| Formula | Symmetry | Method | net magnetic moment μ [Bohr magnetons per atom] |
|---|---|---|---|
| tetragonal Zr₂TaAl₂ | P4/mbm | r2SCAN | 0.00 |
| tetragonal V₂CoGa | P4/mmm | r2SCAN | 0.00 |
| monoclinic CuIrTaO₆ | Pc | r²SCAN+U | 0.00 |
| tetragonal CoMnGaO₄ | P4₁22 | r²SCAN+U | 0.14 |
| orthorhombic Ba₂MnAs₂ | Ibam | r²SCAN+rVV10 | 0.00 |
| rhombohedral Zr₂Fe₃Co | R3̄m | r2SCAN | 1.17 |
| orthorhombic SrEuBi₄ | Amm2 | r²SCAN+rVV10 | 0.00 |
| K2IrCl4F2 | C2/m | r2SCAN | 0.11 |
| Pu2Br3F2 | C2/m | r²SCAN+rVV10 | 1.57 |
| trigonal MnRhTiO₆ | P3̄1c | r²SCAN+U | 0.22 |
| tetragonal Fe₆IrGe | P4/mmm | r2SCAN | 2.18 |
| orthorhombic La₁₁Cu₄Zn₉ | Cmmm | r2SCAN | 0.00 |
| Cu4MnSe4 | I-42m | r2SCAN | 0.35 |
| tetragonal ZrTiAgAu | P4mm | r2SCAN | 0.00 |
| tetragonal HfZr₄Co₅ | P4/mmm | r2SCAN | 0.49 |
| tetragonal Mn₄Co₂GeSi | P4̄m2 | r2SCAN | 0.25 |
| tetragonal FeRhTeO₆ | P4₂nm | r²SCAN+U | 0.00 |
| tetragonal Fr₂PuO₄ | I4/mmm | r2SCAN | 0.00 |
| monoclinic K₂TlMoCl₈ | P2/m | r²SCAN+U+rVV10 | 0.00 |
| Mg2Co3Ga5 | C2/c | r2SCAN | 0.00 |
| triclinic Fe₅P₆TeO₂₄ | P1 | r²SCAN+U | 0.11 |
| monoclinic HfMnAu₆ | C2/m | r2SCAN | 0.56 |
| orthorhombic Ba₂Y₂Mn₄O₁₁ | Cmmm | r²SCAN+U | 0.00 |
| cubic CuCo₅Te₈ | F4̄3m | r2SCAN | 0.14 |
| tetragonal Sr₅Ga₂Sn | I4/mcm | r2SCAN | 0.17 |
| hexagonal Co₅CuGe₃ | P6₃/mcm | r2SCAN | 0.12 |
| tetragonal NaTl₄Np₃O₁₂ | I4/mmm | r²SCAN+U | 0.00 |
| orthorhombic Mn₅GeSi₂ | Amm2 | r2SCAN | 1.79 |
| CaAgZn2F8 | I-4m2 | r2SCAN | 0.00 |
| SrMgZn | P-62m | r2SCAN | 0.07 |
| triclinic NiRh₂Cu₆ | P1̄ | r2SCAN | 0.00 |
| orthorhombic CaCr₂B₆ | Immm | r2SCAN | 0.00 |